amorphous In-Ga oxide (In:Ga = 1:1), 13 O atoms (those within 4 Å of the defect) at an O vacancy holding one H (charge +1; as H on metal; the missing O was bonded to 2 In and 2 Ga; nearest metals Ga at 1.6 Å, In at 2.2 Å, In at 2.3 Å, Ga at 2.6 Å and Ga at 3.6 Å) | r2SCAN (remark: not checked against measurements; a learned potential made the glass; without the cell's charged background, about 0.2 eV higher per unit of positive charge) | mean O 1s ΔBE (initial state, same atoms, defective minus defect-free) 0.11 eV
amorphous In-Ga-Zn oxide (In:Ga:Zn = 1:3:6), O atom (bonded to 1 Ga and 2 Zn; 3.36 Å from the defect) at an O vacancy (charge 0; the missing O was bonded to 4 Zn; nearest metals Zn at 1.6 Å, Zn at 1.8 Å, Zn at 1.9 Å, Zn at 2.6 Å and Ga at 3.5 Å) | r2SCAN (remark: such values missed their lab check; a learned potential made the glass) | ¹⁷O NMR quadrupolar coupling parameter C_Q 4.93 MHz | quadrupolar asymmetry parameter ηQ 0.53
monoclinic zirconia (P2_1/c, #14), complex formed by substitutional Ga on the Zr site and substitutional C on the O site (GaZr–CO), +3 charge state, on the oxygen site with 3 zirconium neighbors between 2.05 and 2.16 Å | r2SCAN | atoms-in-molecules (AIM) charge of one oxygen atom 3.1 Å from the defect's center -1.31 e | atoms-in-molecules (AIM) charge of one zirconium atom 3.2 Å from the defect's center 2.64 e | atoms-in-molecules (AIM) charge of one oxygen atom 3.4 Å from the defect's center -1.36 e | atoms-in-molecules (AIM) charge of one oxygen atom 3.8 Å from the defect's center -1.31 e | atoms-in-molecules (AIM) charge of one oxygen atom 3.9 Å from the defect's center -1.32 e | atoms-in-molecules (AIM) charge of one oxygen atom 4.0 Å from the defect's center -1.31 e
gas-phase ligand-exchange reaction HfI4 + SiH2Cl2 → HfHI3 + SiHCl2I | CCSD(T)//ωB97X-D3(BJ) (remark: not checked against measurements; the saddle lies below the separated products; its basis overbinds saddles with such heavy atoms, so the barrier is probably too low) | activation enthalpy ΔH‡ at 298 K for the singlet pathway from isolated reactants 99.2 kJ/mol
clean Si0.5Ge0.5(100)-p(2×2) with buckled dimers, surface Ge atom (bonded to 3 Si, and to Al of the adsorbate; 0.4 Å below the adsorbate-free surface's top heavy atom) beside intact adsorbed AlCl3, coverage 0.82 × 10¹⁴ cm⁻² | r²SCAN on r²SCAN+rVV10 geometries (remark: one random arrangement of the alloy) | ground-state q_Bader(Ge) -0.66 e | final-state partial charge on Ge from Bader analysis, including the charge of the core hole -1.16 e
monoclinic (P21/c) HfO2 with Ca on 3.12% of the cation sites and Mo on 3.12% of the cation sites, stress-free, one quasi-random Hf30CaMoO64 cell | r²SCAN+rVV10 | effective coordination number of O 3.4 | mean O bond length 2.120 Å
reaction of TaI5 with H2O2 to form Ta(OOH)I4 and HI in the gas phase | r²SCAN-D4//ωB97X-D3(BJ) (remark: the same calculation in ωB97M-V missed its lab check on activation energies) | activation enthalpy ΔH‡ at 298 K for the singlet pathway from isolated reactants 5.3 kJ/mol
non-crystalline In–Ga–Zn oxide with [In]:[Ga]:[Zn] = 4:1:1, O atom (neighbours In at 2.14 Å (which has 6 O), In at 2.18 Å (6 O), In at 2.24 Å (5 O), In at 2.40 Å (5 O)), defect-free melt-quenched model 7, after rearrangement to a lower-energy configuration, 1 eV broadening, energies calibrated against the measured peak of ZnO | r²SCAN with half a core hole (remark: not checked against measurements; a learned potential made the glass) | X-ray absorption cross-section σ at O K-edge peak 1 of 3 1.37 Mb | O K-edge XANES peak height (absolute cross section, 2nd of 3 peaks) 0.77 Mb | O K-edge NEXAFS cross section at the 3rd of 3 maxima 1.19 Mb
prereaction adduct in the vapor-phase silylation RuF5 + SiH2Cl2 → Ru(SiHCl2)F4 + HF, quartet state | ωB97X-D3(BJ) | entropy relative to the separated reactants at 298 K and 1 bar -158.2 J/(mol K) | r(Ru–Cl) for the extra bond linking the two reactants 2.48 Å | Ru–Cl Mayer BO (additional inter-reactant bond) 0.55 | Σq_Hirshfeld (atoms of reactant 1) -0.22 e | α minus β electron population on the first reactant's atoms 3.00
niobium disilicide (P6_222, #180), In diffusion by exchange with a vacancy, substitutional on the Si site, paired with V_Si | PBEsol on r²SCAN geometries (remark: not checked against measurements) | solute–vacancy binding enthalpy at 0 K (positive when the pair is bound) 0.27 eV
bare Nb(110), ordered monolayer of the phosphonic acid C6H7O3P (R-PO(OH)2 → RPO3H* + ½ H2, R = phenyl), 3.72 molecules per nm², 2 per cell | rev-vdW-DF2 (remark: not checked against measurements; a ring has leant over, and binds through its carbons; a proton has passed between the heads, so the equation gives their average form) | energy change per molecule on reaction of the gas with the uncoated surface (negative if energy is released) -3.72 eV | grafting energy per unit area from the vapour onto the ungrafted surface (negative = favourable) -13.9 eV/nm²
theta-alumina, complex formed by interstitial H and an Al vacancy (H_i–V_Al), charge -1, Cs symmetry, local vibrational mode: the only one, mainly a stretch of O-H | r2SCAN | anharmonic fundamental wavenumber without mode coupling 3451 1/cm | anharmonic wavenumber of the first overtone 6711 1/cm | anharmonic fundamental ν01 after H → D isotopic substitution 2549 1/cm | ν(H)/ν(D) (anharmonic) 1.354 | relative anharmonic shift from the harmonic wavenumber -5.0 %
clean (110) surface of molybdenum, band of the antisymmetric N-C stretch of CH3 bonded to N (mixed with the rock of CH3 bonded to N; one mode per cell) at the reacting site before the step NMe2* → NMe* + CH3* (earlier: NMe2 is adsorbed alone), 1.1 nm² per periodic cell | r²SCAN+rVV10 (remark: not checked against measurements) | infrared band strength per cell for out-of-plane polarisation 0.0 km/mol
wurtzite gallium nitride, substitutional Pb on the Ga site (PbGa), charge 0, spin 1/2, about C3v symmetry, nucleus: Ga with 4 N at 1.92 to 1.95 Å, 1.92 Å from the atom with the most spin, mean of 3 alike | DD-PBE0 on HSE06 geometries (remark: the isotropic part lacks core polarization) | Fermi contact term for ⁶⁹Ga -19.5 MHz | axial hyperfine coupling constant b of ⁶⁹Ga (with A∥ = a + 2b) 0.77 MHz
adsorbate-free Cu(110), reaction H2 → H* + H* (dissociative adsorption), in-plane supercell area 1.08 nm² | r²SCAN+rVV10 | R(H-H) in the transition-state geometry, bond broken 1.34 Å | minimum possible magnitude of the imaginary frequency at the saddle point 1124 1/cm
non-crystalline In–Ga–Zn oxide with [In]:[Ga]:[Zn] = 1:2:1, O atom (bonded to 2 Ga and 1 Zn at 1.88 to 2.03 Å), sample 5, generated by quenching, no defect introduced | r2SCAN (remark: such values missed their lab check; a learned potential made the glass) | ¹⁷O NMR quadrupolar coupling parameter C_Q 3.89 MHz | quadrupolar asymmetry parameter ηQ 0.26
non-crystalline In–Ga–Zn oxide with [In]:[Ga]:[Zn] = 1:3:2, O atom (bonded to 1 In and 2 Ga; 2.84 Å from the defect) at an O vacancy (charge 0; the missing O was bonded to 1 In and 2 Ga; nearest metals Ga at 1.6 Å, Ga at 1.8 Å, In at 2.5 Å, Ga at 3.0 Å and Zn at 3.2 Å) | HSE06 on r²SCAN geometries (remark: such values missed their lab check; a learned potential made the glass) | ¹⁷O NMR quadrupolar coupling parameter C_Q 4.78 MHz
3C-SiC (F-43m), Li on C's site, charge +1, 2 unpaired electrons, Li relaxed off the site, like an interstitial beside a vacancy, no free-carrier scattering, 1e20 defects/cm³ | PBEsol (partly with r²SCAN force constants) + T-matrix and Boltzmann transport (remark: the same calculation in r2SCAN missed its lab check on dopants that give free carriers; the defect's scattering is probably a little low; leaves out scattering by the defect's spin or reorientation; may not be converged in the phonon mesh; from a small supercell, whose images affect the defect strongly; rough, as an atom is too loosely held to be harmonic; sensitive to a small gap between the defect's levels) | decrease in the lattice contribution to the thermal conductivity at room temperature 84 % | defect contribution to the thermal resistivity at room temperature 11 m K/kW
non-crystalline In–Ga–Zn oxide with [In]:[Ga]:[Zn] = 3:1:1, O atom (bonded to 1 In and 2 Ga; 3.42 Å from the defect) at an O vacancy holding one H (charge +1; as H on metal; the missing O was bonded to 3 In and 1 Zn; nearest metals In at 2.1 Å, In at 2.2 Å, Zn at 2.2 Å, In at 2.4 Å and Ga at 2.9 Å) | HSE06 on r²SCAN geometries (remark: such values missed their lab check; a learned potential made the glass) | ¹⁷O NMR quadrupolar coupling parameter C_Q 5.51 MHz
Si-terminated CoSi2(111)/Ta-terminated TaN(0001) (WC type) coincidence interface with Zr on the Co site, solute at an Co site, 1.2 Å from the interface plane, 0.86 nm² of interface per solute atom, matching 7:12 surface unit cells, rotated 10.9°, TaN at -2.2% and -2.2% strain | r2SCAN (remark: not checked against measurements; an idealized interface, with no sites tried inside the TaN; the solute relaxes over 1 Å off that site) | segregation energy from its most stable form, off the lattice sites beside an empty Co site, in bulk CoSi2 (negative if bound) -2.03 eV
one Rh atom replacing one Si atom 4.5 Å under the Si-terminated (011) face of IrSi, shortest axis b, longest axis c | r²SCAN+rVV10 on rescaled rev-vdW-DF2 geometries (remark: the same calculation in rev-vdW-DF2 missed its lab check on pure metals; a whole plane shifted sideways, so it may depend on the slab's size) | substitutional formation energy E_form (Rh supplied by solid rhodium, Si removed to solid silicon) 3.19 eV
SiH3Cl(ads) → SiH3(ads) + Cl(ads) on MoSi2(112) (tetragonal, Si termination, Br precoverage 6.5 nm⁻²), slab cell with a surface area of 1.24 nm² | optB88-vdW//rev-vdW-DF2 (remark: the same calculation in rev-vdW-DF2 missed its lab check on clean surfaces' barriers; the surface itself rearranges; the layer has a lower arrangement that the search missed; the barrier may be too high, as the path starts above the reactants' lowest state; the layer rearranges into a higher form than its reference, and a lower one may exist) | intrinsic activation energy of the surface step, from the adsorbed reactant 2.12 eV
gas-phase dissociative electron attachment e⁻ + La(OH)(OEt)2 → La(OH)(OEt) + OEt⁻ | r²SCAN-D4//ωB97X-D3(BJ) (remark: not checked against measurements) | thermochemical reaction threshold ΔE(0 K) 2.86 eV
adsorbed CH3CH(CH3)NC(CH2)NC(CH2)CH3 → adsorbed CH3C(CH2)NC(CH2)NC(CH3)CH3 + adsorbed H on η2-CuAl(001) with Al/Cu termination, lattice axes labelled so that b < c < a | r²SCAN+rVV10//rev-vdW-DF2 (remark: the same calculation in rev-vdW-DF2 missed its lab check) | intrinsic activation energy of the surface step, from the adsorbed reactant 1.35 eV
bare Co(0001), surface Co atom (bonded to 9 Co, and to O of the adsorbate; 0.1 Å above the adsorbate-free surface's top heavy atom; one of 2 alike) beside intact adsorbed butanal, coverage 1.19 per nm² | r²SCAN+rVV10 | min. Co-Co bond distance 2.42 Å | longest Co-Co bond distance 2.56 Å | substrate–adsorbate bond distance d(Co–O) 2.02 Å
C (Fd-3m), O on C's site, charge -1, Cs but nearly C2v symmetry, atom: the defect's O, with 2 C as neighbours | HSE06 at r²SCAN's lattice | largest wavenumber from the one-atom partial Hessian (rest of the lattice frozen) 906 1/cm
Zn transport along the (10-12)/[1-210] symmetric tilt grain boundary in hexagonal close-packed Ru | r2SCAN (remark: this method missed its lab check; may depend on the cell's width) | minimum activation energy over directions, referenced to bulk diffusion -1.20 eV | difference between grain-boundary and bulk activation energies plus segregation energy (lowest-barrier direction) -1.76 eV
cubic (zinc-blende) ZnS(110) with H2S adsorbed two-thirds molecularly and one-third dissociatively as SH and H, at one molecule per surface Zn site, band of the wag of SH2 bonded to Zn (mixed with the rock of SH2 bonded to Zn; the higher in wavenumber of 2 such; 2 modes per cell) at the reacting site before the step S-H* + MoO2Cl2 → S-MoO2Cl* + HCl, 1.2 nm² per periodic cell | PBEsol (remark: not checked against measurements; rough, from few k-points) | in-plane IR intensity per cell (x + y) 31 km/mol
gas-phase ligand-exchange reaction Ta(CH3)2F3 + Al(CH3)3 → Ta(CH3)3F2 + Al(CH3)2F | ωB97X-D3(BJ) | ΔS of reaction at 1 bar and 298 K 5.1 J/(mol K) | change in zero-point energy on reaction 0.0 kJ/mol
HfZrO4 (Pc), Mg on Hf's site next to a vacancy of O, polar orthorhombic phase, Hf and Zr in alternate (001) planes, charge +1, spin 1/2, on the O site with 2 Hf and 1 Zr at a mean 2.11 Å, about C1 symmetry, nucleus: O with 2 Zr at 2.03 to 2.29 Å and 1 Hf at 2.11 Å, 2.55 Å from the atom with the most spin | r²SCAN on HSE06 geometries (remark: this charge is never the stable one; in a test radical the isotropic part was over 25% off the all-electron value) | a_iso(¹⁷O) -21.2 MHz | electron–nuclear dipolar coupling constant T for ¹⁷O (A∥ = A_iso + 2T) -20.0 MHz
rhombohedral lanthanum aluminate (R-3c, #167), Al vacancy (VAl), total magnetic moment 1 μB for q = -2 and 0 μB for q = -3 | r2SCAN (remark: one charge is never the lowest (negative U); from an extrapolated curve; such barriers missed their lab check, and real ones can be far lower) | classical barrier for hole capture at charge state -3 (configuration-coordinate diagram) 0.00 eV | ΔEb for h⁺ capture (Marcus), initial charge state -3 0.00 eV
α-cristobalite SiO2(101) terminated by 4.9 non-geminal single silanol groups per nm², reaction O-Sb(OEt)2* + Te(SiMe3)2 → O-Sb(OEt)(Te(SiMe3))* + SiMe3(OEt) (ligand swap with a co-reactant; following O-H* + Sb(OEt)3 → O-Sb(OEt)2* + EtOH; the grafted Sb is bonded to one O of the surface), in-plane supercell area 1.63 nm² | HSE06-D3(BJ)//r²SCAN+rVV10 (remark: not checked against measurements; includes a rearrangement after desorption) | desorption energy E_des (gaseous product) -0.12 eV